HfV2H4 [I41/a, tetragonal] was studied in MN12-L, where its N(E) within ~0.4 eV of EF equals 0.427 states/eV per atom.

The (1 0 0) surface of CoNi [Pnma, orthorhombic] (8.5 Å film) was studied in HSE06 (remark: doubtful: it includes the strain energy of another functional's geometry), where its specific surface energy equals 1.57 J/m2.

Within PBEsol, Si_As in Cu3AsS4 [P-43m, cubic] (1 in 4) is found to have an energy of substitution of -1.82 eV.

Within HSE06, neutral Ga_In (site 1 of 2) in In2GaBP4 [Pm, monoclinic] (32-atom cell, from the pure elements) (remark: doubtful: it includes the strain energy of another functional's geometry) is found to have a formation enthalpy of -0.60 eV.

A slab model of the (110) surface of PdCuZnAl (about 11 Å thick, with Ga for the outermost Al) was studied in PBEsol, where its E_vac − EF equals 4.81 eV.

Zr2VN2 [C2/m, monoclinic] was studied in r2SCAN+SOC (remark: doubtful: it includes the strain energy of another functional's geometry), where its heat of formation equals -1.53 eV atom⁻¹.

The (1 0 0) surface of YPt3As [I4mm, tetragonal] (4.0 Å film) was studied in r2SCAN+SOC, where its specific surface energy equals 1.29 J/m2.

Within r2SCAN+rVV10, the (10-10) surface of Ni5Al [P-62m, hexagonal] (3.7 Å film) is found to have an E_vac − EF of 4.30 eV.